## Ta₂N (#164), uniaxial strain ε = -2.4% along [0001]
PBEsol results
mean transverse strain: 0.926 %

## ordered GaP₀.₈As₀.₂ (#160), uniaxial strain ε = +0.8% along [1-100]
PBEsol results
mean transverse strain: -0.180 %